DFT results

strontium manganese tantalum oxide (Sr3MnTaO7) [No. 41]; PBE+U; a 5.633 angstrom; length of lattice vector b 5.633 angstrom; unit-cell parameter c 21.31 angstrom
NbSeTe, sheet, +2% biaxial strain in its plane; MACE-MPA-0 (machine-learned potential); elastic strain energy 8.548 meV/atom; mean in-plane stress (σ_xx + σ_yy)/2 (negative in compression) 1.790 N/m
MnSiS3, atomically thin sheet; DFT (LDA) (remark: doubtful); vacuum work function 4.53 eV
hcp Y; DFT-PBE (remark: without LO-TO splitting); maximum zone-center phonon frequency (no LO-TO splitting) 153 cm-1
Ge2As2Te5 [No. 164], -3% biaxial strain in the (0001) plane; rev-vdW-DF2; perpendicular strain ε_⊥ along the (0001) normal 3.506 %
half-Heusler LaPtBi [No. 216]; PET-OMat-S (machine-learned potential) (remark: without LO-TO splitting); maximum zone-center phonon frequency (no LO-TO splitting) 128 cm-1
LiAg3H4F8 [No. 166], at 3 GPa; DFT-PBEsol; a 6.865 angstrom; theoretical density 4.351 g/cm^3; average distance from each atom to its closest neighbor 1.412 angstrom; shortest center-to-vertex distance in the H coordination polyhedron 1.119 angstrom; longest H–neighbour distance in the first coordination sphere 1.145 angstrom; ΔV/V -6.112 %
Ta4Ag [I4/mmm], on the lattice of W4Ag; DFT-PBEsol; DOS near E_F (about ±0.2 eV) 0.976 states/eV per atom
ordered Cd0.8Hg0.2Te [No. 160]; PET-OMat-S (machine-learned potential); elastic stiffness c44 11.18 GPa
NbSiC2 [No. 186]; DFT-PBE; DOS near E_F (about ±0.2 eV) 0.427 states/eV per atom
InSbSTe2 [R3m]; DFT (LDA) (remark: doubtful: the cell is unstable against strain in DFT); Voigt–Reuss–Hill shear modulus 11.19 GPa; modulus of elasticity (Hill average) 31.21 GPa; elastic stiffness c11 84.29 GPa; elastic stiffness c12 47.64 GPa; elastic stiffness c13 39.29 GPa; elastic stiffness c33 49.18 GPa
niobium molybdenum nitride (NbMo5N6) [No. 12], -1.5% uniaxial strain along [001]; DFT-PBEsol; DOS near E_F (about ±0.4 eV) 0.434 states/eV per atom; elastic strain energy 4.958 meV/atom; axial stress under uniaxial loading (tensile positive) -10.60 GPa
HfSn2SiO8 [No. 35]; WC; computed direct band gap 1.973 eV
MgAl2O4 [Imma], +2.4% biaxial strain in the (010) plane, other dimensions held; PBE0@PBE; computed energy gap 6.61 eV
PtCoFe6 [R-3m]; DFT-PBEsol; computed energy gap 0.00 eV
chromium vanadium sulfide (CrVS4) [No. 187], -0.75% biaxial strain in the (0001) plane; PBE+D3(BJ); computed energy gap 0.00 eV